Computed values

r2SCAN run on GaCuF₆ (R-3) finished: largest atomic magnetic moment = 1.24 μ_B, magnetization = 0.00 T, FM stabilisation energy against the most favourable competing order = -2 meV per magnetic atom
PBE run on t-elemental selenium finished: mass density = 4.39 g/cm³, formation energy ΔEcp relative to the most competing phases = 7 meV atom⁻¹, E_coh = 2.62 eV/atom [measured: density = 4.79 g/cm³ (metallic, 298 K), cohesive energy = 237 kJ/mol, or 2.46 eV per atom (0 K)]